DFT results

NiPd2Zn4 (space group I4/mmm); DFT (r2SCAN); Vzz(Ni): -1.77 ×10²¹ V/m²; electric field gradient asymmetry η at the nickel nucleus: 0.00; Ni quadrupolar coupling magnitude: 6.95 MHz; highest zero-field quadrupole resonance frequency of the Ni nuclei: 3.47 MHz; Vzz(Pd): 1.77 ×10²¹ V/m²; electric field gradient asymmetry η at the palladium nucleus: 0.00
RaFeF6 (space group C2/m); r2SCAN+U; Vzz(Ra): -14.2 ×10²¹ V/m²; electric field gradient asymmetry η at the radium nucleus: 0.69; Vzz(Fe): 8.24 ×10²¹ V/m²; electric field gradient asymmetry η at the iron nucleus: 0.06
SrAgGaAl2 (space group Imm2); DFT (r2SCAN); Vzz(Ga): 2.62 ×10²¹ V/m²; electric field gradient asymmetry η at the gallium nucleus: 0.43; Ga quadrupolar coupling magnitude: 10.8 MHz; highest zero-field quadrupole resonance frequency of the Ga nuclei: 5.57 MHz
Li2ThI6 (space group P-31c); r2SCAN+rVV10; Vzz(Th): 2.24 ×10²¹ V/m²; electric field gradient asymmetry η at the thorium nucleus: 0.00; Th quadrupolar coupling magnitude: 168 MHz; highest zero-field quadrupole resonance frequency of the Th nuclei: 50.5 MHz; Vzz(I): 5.79 ×10²¹ V/m²; electric field gradient asymmetry η at the iodine nucleus: 0.22
Cu3TaTe4 (space group P-43m); r2SCAN+rVV10; Vzz(Cu): -1.90 ×10²¹ V/m²; electric field gradient asymmetry η at the copper nucleus: 0.00; Cu quadrupolar coupling magnitude: 10.1 MHz; highest zero-field quadrupole resonance frequency of the Cu nuclei: 5.07 MHz; Vzz(Ta): 0.00 ×10²¹ V/m²; Vzz(Te): -11.9 ×10²¹ V/m²
KMnInBr4 (space group P2_1/m); r2SCAN+U+rVV10; Vzz(K): -0.83 ×10²¹ V/m²; electric field gradient asymmetry η at the potassium nucleus: 0.96; K quadrupolar coupling magnitude: 1.21 MHz; highest zero-field quadrupole resonance frequency of the K nuclei: 0.693 MHz; Vzz(Mn): 1.52 ×10²¹ V/m²; electric field gradient asymmetry η at the manganese nucleus: 0.42
Ag2ZnSiTe4 (space group I-4); r2SCAN+rVV10; Vzz(Te): 40.5 ×10²¹ V/m²; electric field gradient asymmetry η at the tellurium nucleus: 0.36
garnet-type Ca3Fe2Ge3O12; r2SCAN+U; Vzz(Ca): -2.30 ×10²¹ V/m²; electric field gradient asymmetry η at the calcium nucleus: 0.04; Ca quadrupolar coupling magnitude: 2.27 MHz; highest zero-field quadrupole resonance frequency of the Ca nuclei: 0.487 MHz; Vzz(Fe): 1.59 ×10²¹ V/m²; electric field gradient asymmetry η at the iron nucleus: 0.00
C8H8Cl2CoN4 (space group I4_122); r2SCAN+rVV10; Vzz(Co): -12.7 ×10²¹ V/m²; electric field gradient asymmetry η at the cobalt nucleus: 0.30; Co quadrupolar coupling magnitude: 129 MHz; highest zero-field quadrupole resonance frequency of the Co nuclei: 27.3 MHz; Vzz(N): -7.05 ×10²¹ V/m²; electric field gradient asymmetry η at the nitrogen nucleus: 0.22
LaCu2GaSi (space group I4mm); DFT (r2SCAN); Vzz(La): 3.74 ×10²¹ V/m²; electric field gradient asymmetry η at the lanthanum nucleus: 0.00; La quadrupolar coupling magnitude: 18.6 MHz; highest zero-field quadrupole resonance frequency of the La nuclei: 3.99 MHz; Vzz(Cu): 1.32 ×10²¹ V/m²; electric field gradient asymmetry η at the copper nucleus: 0.67
Ti2Nb4Zn3C3 (space group C2/c); DFT (r2SCAN); Vzz(Ti): 1.50 ×10²¹ V/m²; electric field gradient asymmetry η at the titanium nucleus: 0.41; Ti quadrupolar coupling magnitude: 8.95 MHz; highest zero-field quadrupole resonance frequency of the Ti nuclei: 1.88 MHz
La2Pt4CuZn3 (space group P-4m2); DFT (r2SCAN); Vzz(La): 1.98 ×10²¹ V/m²; electric field gradient asymmetry η at the lanthanum nucleus: 0.13; La quadrupolar coupling magnitude: 9.88 MHz; highest zero-field quadrupole resonance frequency of the La nuclei: 2.11 MHz; Vzz(Cu): -0.15 ×10²¹ V/m²; electric field gradient asymmetry η at the copper nucleus: 0.00